compound, space group, functional, lowest optical-branch frequency at the BZ center (negative for an imaginary mode) [cm-1]
Cu3 P1 S3, "R3c, No. 161", PET-OMat-S (machine-learned potential), 22.38